Computed values

formula & space group & system & functional & remark & result \\
\hline
La$_2$MgTiO$_6$ & #14 & Vac$_{\mathrm{O}}^{×}$ & r2SCAN meta-GGA & - & change in net magnetic moment per vacancy 0.00 μ_B \\
HfZr$_3$C$_2$ & #166 & - & r2SCAN meta-GGA & - & density ρ 7.72 g cm⁻³; cohesive energy (E$_{coh}$) 7.17 eV atom⁻¹; density of states at the Fermi energy 0.534 per eV per atom \\
La$_{17}$BiSc$_6$O$_{36}$ & #1 & - & HSE06 hybrid DFT & - & V/N 16 Å³ per atom \\
Hg$_4$CdSe$_5$(110) surface & #82 & - & r2SCAN meta-GGA & - & surface formation energy 0.3 J/m2 \\
MgZnSi$_2$As$_4$ & #82 & Bi$_{\mathrm{Si}}$ & r²SCAN, against HSE06's band edges & - & donor ionisation energy (E$_C$ − E$_D$) 0.97 eV; acceptor level above the VBM 1.36 eV; energy separation between the deepest defect level and the nearest band edge 0.84 eV \\
Y$_4$Ir$_2$Cl & #166 & - & r²SCAN+D4 & - & density ρ 6.95 g cm⁻³; E$_{hull}$ (compound itself excluded from the hull) 151 meV atom⁻¹; density of states at the Fermi energy 0.58 per eV per atom \\
NaMn(SeO$_4$)$_2$ & #12 & - & r2SCAN meta-GGA & - & density ρ 3.83 g cm⁻³; E$_{hull}$ (compound itself excluded from the hull) 54 meV atom⁻¹; cohesive energy (E$_{coh}$) 3.86 eV atom⁻¹ \\
MgHf3N4 & Pm-3m & - & r2SCAN meta-GGA & - & V/N 11 Å³ per atom \\
AgTa$_3$O$_8$ & #72 & - & r2SCAN meta-GGA & - & heat of formation -2.7 eV atom⁻¹ \\
defect chalcopyrite ZnGa$_2$Se$_4$ & - & - & DD-r²SCANH with spin-orbit coupling & - & minimum direct energy gap less the fundamental gap with the dielectric-dependent hybrid DD-r²SCANH 0.00 eV \\
SnGeSe$_2$ & #160 & - & r2SCAN meta-GGA & - & r2SCAN electronic dielectric constant 28.50 \\
Tb$_2$TeSe$_2$ & #71 & - & HSE06 hybrid DFT & 4f levels left out & computed band gap 2.0 eV \\